Calculated properties

With DFT (PBEsol), we obtain for a 2D sheet of CrPSe<sub>4</sub> (biaxial in-plane strain ε = +1.5%) an E<sub>vac</sub> − E<sub>CBM</sub> of 5.17 eV.
With DFT (PBE), we obtain for a 2D sheet of Pb<sub>3</sub>Ge<sub>5</sub>S<sub>3</sub>Se<sub>5</sub> (in the Sn<sub>3</sub>Ge<sub>5</sub>S<sub>3</sub>Se<sub>5</sub> lattice) (remark: doubtful) an E<sub>vac</sub> − E<sub>CBM</sub> of 4.26 eV.
Calculations on a sheet of BiInSe2Te (+1% biaxial strain in its plane) with DFT (PBE) (remark: doubtful) yield an E<sub>vac</sub> − E<sub>CBM</sub> of 4.57 eV.
With PBE+D3, we obtain for a 2D sheet of SnO (stannous oxide) an E<sub>vac</sub> − E<sub>CBM</sub> of 2.83 eV.
Calculations on a 2D sheet of Sb<sub>2</sub>Se<sub>2</sub>Te with DFT-LDA (remark: doubtful) yield an E<sub>vac</sub> − E<sub>CBM</sub> of 4.44 eV.
With PBE0@PBE, we obtain for a sheet of TlTeCl an E<sub>vac</sub> − E<sub>CBM</sub> of 5.06 eV.
With PBEsol+U, we obtain for a 2D sheet of NiBr<sub>2</sub> (nickel dibromide) an E<sub>vac</sub> − E<sub>CBM</sub> of 4.50 eV.
With DFT (PBE), we obtain for a 2D sheet of YCl<sub>3</sub> (yttrium(III) chloride) an E<sub>vac</sub> − E<sub>CBM</sub> of 3.32 eV.
With DFT (PBEsol), we obtain for a 2D sheet of MoTe<sub>4</sub>Br (+2% in-plane uniaxial strain perpendicular to the shortest lattice vector) an E<sub>vac</sub> − E<sub>CBM</sub> of 4.01 eV.
With revPBE, we obtain for a 2D sheet of ScCl<sub>3</sub> (scandium(III) chloride) an E<sub>vac</sub> − E<sub>CBM</sub> of 4.08 eV.
With PW91, we obtain for a sheet of Ba3SnO4 (+1% uniaxial strain along a shortest lattice vector) (remark: doubtful) an E<sub>vac</sub> − E<sub>CBM</sub> of 2.51 eV.
Calculations on a sheet of CdI2 with DFT-LDA yield an E<sub>vac</sub> − E<sub>CBM</sub> of 4.06 eV.